Computed values

crystal, space group, functional, result
La3NbN4, #31, DFT (r2SCAN), energy above hull 65 meV/atom
Ti3Mn2Au, #123, DFT (r2SCAN), energy above hull 42 meV/atom
SmCu4Ag, #216, DFT (r2SCAN), energy above hull 0.0 meV/atom
MgPtIn4, #140, DFT (r2SCAN), energy above hull 8 meV/atom
YZr3, #187, DFT (r2SCAN), energy above hull 87 meV/atom; cohesive energy 5.21 eV/atom; states at Fermi level 0.96 per eV per atom; unenhanced Sommerfeld coefficient 9.04 mJ/(mol K²); density 5.92 g/cm³
V4MnIr5, #123, DFT (r2SCAN), energy above hull 35 meV/atom; cohesive energy 6.30 eV/atom; states at Fermi level 0.75 per eV per atom; unenhanced Sommerfeld coefficient 17.6 mJ/(mol K²); density 14.66 g/cm³; formation energy with spin-orbit coupling -0.542 eV/atom
Rb2KF6, #38, DFT (r2SCAN), energy above hull 44 meV/atom; cohesive energy 2.84 eV/atom; density 3.02 g/cm³
LiBa2Pt, #160, r2SCAN+rVV10, energy above hull 31 meV/atom; cohesive energy 3.52 eV/atom; states at Fermi level 0.35 per eV per atom; unenhanced Sommerfeld coefficient 3.32 mJ/(mol K²); density 5.46 g/cm³
In2Sn, #12, DFT (r2SCAN), energy above hull 62 meV/atom
NbV2Al4, #139, DFT (r2SCAN), energy above hull 34 meV/atom
Ti5VNi4, #51, DFT (r2SCAN), energy above hull 28 meV/atom; states at Fermi level 0.89 per eV per atom; unenhanced Sommerfeld coefficient 21.0 mJ/(mol K²)
BaRh3, #166, DFT (r2SCAN), energy above hull 73 meV/atom
VCrAl, #107, DFT (r2SCAN), energy above hull 24 meV/atom
TiV4Al5, #123, DFT (r2SCAN), energy above hull 54 meV/atom
Ti4Mn5Al, #123, DFT (r2SCAN), energy above hull 54 meV/atom
Sc4MnZn, #2, DFT (r2SCAN), energy above hull 67 meV/atom; states at Fermi level 0.90 per eV per atom; unenhanced Sommerfeld coefficient 12.78 mJ/(mol K²)
CaNiN, #131, DFT (r2SCAN), energy above hull 0.0 meV/atom; cohesive energy 4.61 eV/atom; states at Fermi level 0.05 per eV per atom; unenhanced Sommerfeld coefficient 0.33 mJ/(mol K²); density 4.26 g/cm³
ScNb6Cl18, #148, r2SCAN+rVV10, energy above hull 5 meV/atom; cohesive energy 4.50 eV/atom; density 3.41 g/cm³
ordered In0.75Ga0.25, #44, DFT (r2SCAN), energy above hull 86 meV/atom
TiV2Ru3, P4/mmm, DFT (r2SCAN), energy above hull 30 meV/atom; states at Fermi level 0.71 per eV per atom; unenhanced Sommerfeld coefficient 10.02 mJ/(mol K²); density 9.11 g/cm³
Rb3PuNb2O8, #164, r2SCAN+U, energy above hull 3 meV/atom
AgIn6Ga3, P21/c, DFT (r2SCAN), energy above hull 59 meV/atom
Cs2NpSnTe4, #10, r2SCAN+rVV10, energy above hull 54 meV/atom
Cs2Na2NpSe4, C2/m, r2SCAN+rVV10, energy above hull 54 meV/atom
AcCoPuO6, #5, r2SCAN+U, energy above hull 61 meV/atom; density 7.69 g/cm³; formation energy with spin-orbit coupling -2.702 eV/atom
Cr2Pd4Pt3, #12, DFT (r2SCAN), energy above hull 49 meV/atom
ZnP4, #92, DFT (r2SCAN), energy above hull 57 meV/atom
MgIn3Ga, P-1, DFT (r2SCAN), energy above hull 67 meV/atom
Er3Pt, Pnma, DFT (r2SCAN), energy above hull 6 meV/atom
Sm2CoGe2, #12, DFT (r2SCAN), energy above hull 38 meV/atom
Ag2RhV2Se6, #2, DFT (r2SCAN), energy above hull 41 meV/atom; cohesive energy 3.84 eV/atom; density 5.92 g/cm³
Ba5Si2As, I4/mcm, DFT (r2SCAN), energy above hull 22 meV/atom; cohesive energy 3.52 eV/atom; states at Fermi level 0.03 per eV per atom; unenhanced Sommerfeld coefficient 0.56 mJ/(mol K²)